First-principles data

Hf3Zr2N4 in C2/m, at 7.5 GPa by MS-B86bl → density of states within about 0.2 eV of the Fermi energy 0.344 states/eV per atom
V3GaC2 in P63/mmc, No. 194 by PBEsol → volume per atom 10.6 Å^3/atom
Pb4CdTe5 in I4/mmm, -2% biaxial strain in the (001) plane by PET-OMAD-S (machine-learned potential) → strain energy 9.943 meV atom⁻¹, mean in-plane stress (negative in compression) -2.599 GPa
C4H12F4O2S2Pb2 in P-1, No. 2, under 4.5 GPa by PBEsol0 → calculated lowest direct bandgap 5.838 eV
cristobalite-type germanium(IV) oxide in P41212, No. 92 by PET-OMat-S (machine-learned potential) → Hill-averaged shear modulus GH 23.81 GPa, Hill-averaged Young's modulus 50.22 GPa, elastic tensor component C11 43.73 GPa, elastic tensor component C12 6.40 GPa, elastic tensor component C13 8.56 GPa, elastic tensor component C33 35.14 GPa [experimental value: GeO2 (amorphous, vitreous): shear modulus 18.9 GPa (77 K), Young's modulus 45 GPa (77 K)]
silicon(IV) oxide in P21/c, No. 14, -2.25% biaxial strain in (100), no Poisson relaxation by non-SCC DFTB (tight binding) → strain energy 2.088 meV atom⁻¹, mean in-plane stress (negative in compression) -0.991 GPa
V2ZrTaW4Si4 in Amm2 by PET-MAD-S 1.6 (machine-learned potential) → compression modulus 209 GPa
Al7PAs2Sb4 in R3m, No. 160, under 2 GPa by HSE06 → calculated energy band gap 1.12 eV
Sn2Ge13Si in P3m1, +1.8% shear strain between [0001] and [11-20] by PBEsol → strain energy 0.870 meV atom⁻¹, shearing stress (τ) 0.644 GPa
beta-SnSe in Cmcm, -1.5% biaxial strain in the (001) plane by r2SCAN (remark: doubtful: the gap is so narrow that the bands may be inverted) → electron effective mass 0.18 m_e
TiZrO4 in C2/m, +3% uniaxial strain along [001] by HSE06+BSE → lowest direct exciton binding energy 0.912 eV, lowest dipole-allowed exciton energy 4.086 eV, photon energy at which the absorption coefficient reaches 10 μm⁻¹ 3.954 eV, optical reflectance for 589 nm light 15.04 %, index of refraction n for 589 nm light 2.267 [experimental value: TiZrO4 (Pbcn): refractive index 2.2 (film, at 500 nm)]
La2NiLiSn4 in Amm2, No. 38 by PET-OMat-S (machine-learned potential) (remark: without LO-TO splitting) → highest Γ-point phonon frequency 477 cm-1